DFT results

GaAl3N4 in Cm by Boltzmann equation in r2SCAN => fraction of the phonon thermal conductivity carried by interband tunneling at 300 K (r2SCAN BTE) 0.00 %, ratio of maximum to minimum directional lattice thermal conductivity at 300 K from the Boltzmann transport equation with the r2SCAN functional 1.41, worst-direction phonon thermal conductivity k$_{ph}$ at 300 K (Boltzmann transport, r2SCAN) 122.75 W/(m K), mean relative spectral width of the phonon modes at 300 K from Boltzmann transport theory at the r²SCAN level 0.30 %, isotropic average of the lattice thermal conductivity tensor at 300 K (Boltzmann transport, r2SCAN meta-GGA) 145.35 W/(m K), r²SCAN κ$_l$,avg at T = 300 K and grain size d = 20 nm 17.5 W/(m K)
orthorhombic Cs$_2$MnTe$_2$ in Ibam, orthorhombic by r2SCAN+rVV10 => theoretical E$_g$ 2.49 eV
bismuth ruthenium oxide pyrochlore by r2SCAN meta-GGA => mean atomic volume 12.5 Å³ per atom
ScNbNi2Pb2 in R3m by r2SCAN meta-GGA => density ρ 9.73 g/cm^3, energy relative to competing phases -13 meV atom⁻¹, cohesive energy of the solid 4.55 eV per atom
orthorhombic Co$_2$FeO$_4$ (iron cobaltite) in Imma, orthorhombic by HSE06, on the structure from r2SCAN+U => optical permittivity ε$_{opt}$ 5.47
tetragonal CuAl$_3$P$_2$Se$_2$ in P-4m2, tetragonal by HSE06 with spin-orbit coupling where it matters, over all directions => conduction-band effective mass 0.44 m₀
Ag2Ga2TeSe3 in C2 by HSE06 hybrid DFT => theoretical direct band gap 1.37 eV
orthorhombic RbAgHfSe$_3$ in Cmcm, orthorhombic by r2SCAN+rVV10 => shear modulus 24 GPa, tensile modulus 60 GPa